DFT results

According to PBEsol, on the structure from r²SCAN+rVV10, Mn₇Sb₂S₁₀ (space group C2/m, monoclinic) has an optical dielectric constant ε_∞ (PBEsol) of 15.62.